Cs3K2NaP3H3 (space group No. 146) by PBEsol (remark: doubtful) -> static dielectric constant 14
YPt2Ga (space group No. 194) by HSE06 -> calculated band gap 0.0 eV
YZrAs (space group P4/nmm), P substituting for As, 1 in 8 by LDA -> density of states within about 0.4 eV of the Fermi level 0.820 states/eV per atom
Fr2ZnTe2 (space group C2/c), neutral Te vacancy, 30-atom cell, from the pure elements by PET-MAD-S 1.6 (machine-learned potential) -> formation energy 3.2 eV
LaCrF6 (space group No. 225), (001) surface, 8.4 Å film by PBEsol+DMFT -> largest lasting moment of a d shell in the paramagnet 2.924 μB, largest instantaneous moment of a d shell 3.008 μB
SrH4N2 (space group No. 141), (001) surface, 8.2 Å film by PBEsol+D3(BJ) -> ionization potential 4.0 eV
Zr5Te4 (space group No. 87), Bi_Zr (12-fold site), 1 in 15 by r2SCAN -> lattice constant a 11.00 Å, lattice constant c 3.778 Å, mean distance from the doped site to its 12 nearest neighbours 3.228 Å, change in volume per atom -0.104 %
Sr4N2BrI (space group R-3m), neutral Sr vacancy (site 2 of 2), 32-atom cell by r2SCAN -> net spin moment of the cell 2 μB, largest spin moment on one atom 0.615 μB
NbCl3Br (space group No. 12), neutral Cu_i, 30-atom cell by HSE06+D3(BJ) -> calculated widest gap near the Fermi level 1.176 eV, calculated gap between filled and empty levels 1.176 eV, net spin moment of the cell 1 μB, largest spin moment on one atom 0.325 μB
Sr2YS3 (space group No. 164), (11-20) surface, 8.1 Å film by r2SCAN -> mean distance to the nearest neighbour 2.794 Å, distance between the film's outermost nuclei 6.431 Å, shortest distance between two atoms 2.634 Å
LaYCu2 (space group No. 225), (110) surface, 5.0 Å film by r2SCAN -> density of states within about 0.2 eV of the Fermi level 1.158 states/eV per atom
Sn2SbSe4 (space group No. 43) by PBEsol -> formation energy -0.3 eV/atom
Ag3PTe4 (space group Pmn21), (100) surface, 8.7 Å film by HSE06 -> mean distance to the nearest neighbour 2.611 Å, distance between the film's outermost nuclei 8.014 Å, shortest distance between two atoms 2.498 Å
Y4Cu4O4Se3S (space group No. 107) by DD-RSH-CAM -> calculated band gap 3.0 eV
La2CoCuC (space group No. 123), neutral Co_i, 30-atom cell by HSE06 -> density of states within about 0.4 eV of the Fermi level 0.392 states/eV per atom
ZrIn2Al (space group I4/mmm), (100) surface, 8.2 Å film by r2SCAN -> mean distance to the nearest neighbour 2.937 Å, distance between the film's outermost nuclei 6.585 Å, shortest distance between two atoms 2.841 Å
BaB2SiSe6 (space group No. 1) by r2SCAN -> lattice constant a 6.140 Å, lattice constant b 6.245 Å, lattice constant c 6.326 Å
wurtzite InAs (space group No. 186), Pd_In, 25% Pd by r2SCAN -> lattice constant a 4.282 Å, lattice constant c 6.711 Å, mean distance from the doped site to its 4 nearest neighbours 2.469 Å, change in volume per atom -6.473 %
Nb6WIr (space group No. 38), Ti_Nb (site 1 of 4), 1 in 24 by r²SCAN+SOC -> substitution energy 0.1 eV
full-Heusler MnCo2Sn by SOGGA -> density of states within about 0.4 eV of the Fermi level 0.491 states/eV per atom, spin polarisation near the Fermi level 41.72 %, largest spin moment on one atom 3.168 μB [measured: ordered moment = 3.6 μB (L2_1, for Mn)]
Sn2PtSe5S (space group No. 8) by LAK -> calculated band gap 1.2 eV
La6RuIr2Rh (space group No. 146), neutral Ru_Ir (next to 6 La and 1 Ru), 30-atom cell, from the pure elements by r2SCAN -> formation energy 1.3 eV
Nb3AsSe3 (space group P63/m) by SG4 -> density of states within about 0.4 eV of the Fermi level 0.454 states/eV per atom
hexagonal La2O3, Sc_La, 1 in 18 by SevenNet-0+D3(BJ) (machine-learned potential) -> substitution energy 0.3 eV